Simulation summary

At the DFT-PBEsol level, trigonal In₃Al₂GaSb₆ [P31m] ((0001) biaxial strain, ε = +1.5%) (remark: doubtful: the gap is so narrow that the bands may be crossed or inverted) shows a calculated smallest direct gap of 0.057 eV.